Simulation summary

Task: estimate the r2SCAN+SOC result for Sc₄CS₃ (I4/mmm).
Answer: DOS within ~0.4 eV of EF 0.347 states/eV per atom